We ran GGA-PBEsol on PdTe2 (Pnma) and found that its density of states within about 0.4 eV of the Fermi level is 0.453 states/eV per atom.
We ran SOGGA on neutral V_N in rhombohedral Ca2N (R-3m) (36-atom supercell) and found that its density of states within about 0.4 eV of the Fermi level is 0.364 states/eV per atom.